{"compound": "Hf₃Fe₆H₈", "space_group": "I4₁/a", "method": "r2SCAN meta-GGA", "net spin moment [Bohr magnetons per atom]": 1.0}
{"compound": "CsGaPo₂", "space_group": "C2/c", "method": "r2SCAN+rVV10", "net spin moment [Bohr magnetons per atom]": 0.0}
{"compound": "TiIBr", "space_group": "P3m1", "method": "r2SCAN+D4", "remark": "the magnetic order is undecided", "largest atomic magnetic moment [Bohr magnetons]": 1.55, "μ_0M [T]": 0.00}
{"compound": "Y₄InAl₃", "space_group": "P4/mmm", "method": "r2SCAN meta-GGA", "net spin moment [Bohr magnetons per atom]": 0.0}
{"compound": "FeIn2GaO6", "space_group": "Pmma", "method": "r2SCAN+U+rVV10", "incompressibility [GPa]": 197}
{"compound": "Sr₅GeAs₂", "space_group": "Pnma", "method": "r2SCAN meta-GGA", "E_form [eV per atom]": -1.1}
{"compound": "LiZn2CoMn2O8", "space_group": "P43212", "method": "r2SCAN+U", "mean atomic volume [A^3/atom]": 10}
{"compound": "Cu₂FeF₆", "space_group": "P-1", "method": "r2SCAN+U", "calculated band gap [eV]": 0.0}